Within r²SCAN + SOC, calcium tin selenide (CaSn4Se5) (space group Immm) is found to have a r2SCAN band gap with spin-orbit coupling of 0.12 eV.

Within DFT (r2SCAN), TiMnSi (space group P-62m) (remark: metallic, and in good metals electrons carry most of the heat) is found to have a K/μ of 1.40, a compressional wave velocity of 6.91 km s⁻¹, a vt of 4.18 km s⁻¹, a mean sound velocity vm of 4.62 km s⁻¹, a Debye temperature θD of 568 K and a κ_min of 1.4 W/mK.

BaSrSi4 (space group Pnma) was studied in DFT (r2SCAN), where its shortest Si–Si bond length equals 2.39 angstrom, its nearest-neighbour bond length d(Sr–Si) equals 3.30 angstrom and its nearest-neighbour bond length d(Ba–Si) equals 3.34 angstrom.

Within DFT (r2SCAN), hafnium titanium indium carbide (HfTi2InC) (space group P4/mmm) is found to have a ρλ figure of merit along the worst transport axis of 21.5 ×10⁻¹⁶ Ω m² and a spin polarization of the current of -20 %.

Within DFT (r2SCAN), FeNi7Rh2 intermetallic (space group P-1) is found to have a shortest Ni–Ni bond length of 2.46 angstrom, a nearest-neighbour bond length d(Ni–Rh) of 2.50 angstrom and a nearest-neighbour bond length d(Fe–Ni) of 2.51 angstrom.

sodium manganese chloride (Na3Mn2Cl8) (space group C2/m) was studied in r²SCAN+U+rVV10, where its ρλ figure of merit along the worst transport axis equals 112 ×10⁻¹⁶ Ω m² and its spin polarization of the current equals 100 %.

barium neodymium molybdenum oxide (Ba2NdMoO6) (space group P-1) was studied in r²SCAN+U, where its elastic constant C44 equals 46.5 GPa, its elastic constant C55 equals 49.9 GPa, its elastic constant C66 equals 78.2 GPa, its elastic constant C14 equals 2.5 GPa, its elastic constant C15 equals -7.5 GPa and its elastic constant C16 equals -11.3 GPa.

Within DFT (r2SCAN), LuNi2Be3 intermetallic (space group P6/mmm) is found to have a wavelength of the reflectance dip of 440 nm and a R at the reflectance dip of 47 %.

Zr6AlSn2 intermetallic (space group P-62m) was studied in DFT (r2SCAN), where its bare Drude plasma energy equals 2.64 eV, its minimum unscreened plasma energy over polarizations equals 1.77 eV, its energy of the lowest plasmon mode equals 15.88 eV, its Q_LSP (−ε′/ε″) at 633 nm equals 0.26, its αs (opaque sample) equals 47 % and its daylight transmittance of a 10 nm film equals 33 %.

Sc3MgAl2 (space group P4/mmm) was studied in DFT (r2SCAN) (remark: metallic, and in good metals electrons carry most of the heat), where its K/μ equals 1.66, its compressional wave velocity equals 6.59 km s⁻¹, its vt equals 3.81 km s⁻¹, its mean sound velocity vm equals 4.22 km s⁻¹, its Debye temperature θD equals 460 K and its κ_min equals 1.1 W/mK.

SrCaRu2Si2 (space group P4mm) was studied in DFT (r2SCAN), where its ωp equals 1.99 eV, its vF,rms equals 3.21 ×10⁵ m/s, its figure of merit ρ0λ equals 42.2 ×10⁻¹⁶ Ω m², its minimum plasma frequency equals 1.36 eV, its largest principal value of ωp equals 2.23 eV and its ρλ product along the best axis equals 34.1 ×10⁻¹⁶ Ω m².

Within DFT (r2SCAN), chromium carbide (Cr3C) (space group Cmcm) is found to have a ρλ figure of merit along the worst transport axis of 74.0 ×10⁻¹⁶ Ω m².